Simulation summary

formula; space group; case; functional; result
Zr2P2O; C2/m, no. 12; -; r2SCAN; volume 19 Å³ per atom
BaCa3Ge8; R32, no. 155; -; N12; calculated band gap 0.0 eV
TiSi3C4; Amm2, no. 38; -; r2SCAN; "lattice constant a 3.132 Å; lattice constant b 6.315 Å; lattice constant c 8.920 Å; density 3.391 g/cm³; mean distance to the nearest neighbour 1.903 Å; shortest distance from C to its first shell of neighbours 1.875 Å"
BaAg2PtSi; I4mm; -; optB86b-vdW; formation energy -0.4 eV per atom
ZnBeSe2; I-42d, no. 122; -; SG4; highest zone-centre vibration of the computed cell 530.3 cm⁻¹
TaNbMo4; P-3m1, no. 164; -; PET-OMat-S (machine-learned potential); lowest optical phonon at the zone centre (negative if imaginary) 153.4 cm⁻¹
La6Cu3Ni; Amm2, no. 38; -; HSE06; calculated band gap 0.0 eV
InAl2PAs2; P3m1; +2% uniaxial strain along [0001], other dimensions held; LDA; calculated smallest direct gap 0.585 eV
NaK3Br4; Cmmm; -; r2SCAN; volume 34 Å³ per atom
Ga3P2As; P3m1, no. 156; -; QSGW; calculated band gap 2.1 eV
ZrSe; P4/nmm, no. 129; -; optB88-vdW; volume 21 Å³ per atom
Sr2Ru2NiIrAs4; C222, no. 21; (010)-plane biaxial strain: -2.4%; HISS; calculated band gap 0.0 eV
BaMgCu2P2; P-3m1, no. 164; (11-20)-plane biaxial strain: -0.5%; PET-MAD-S 1.6 (machine-learned potential); lowest optical phonon at the zone centre (negative if imaginary) 88.99 cm⁻¹
SrLaAu2P2; P-3m1, no. 164; -; PBEsol; resistivity at 300 K 74 μΩ cm
SrZrN2; R-3m, no. 166; -; RPA@r2SCAN; formation energy -1.5 eV per atom
TiV2S4Se2; P-3m1, no. 164; -; rVV10+SOC; net magnetic moment 0.2 μB per atom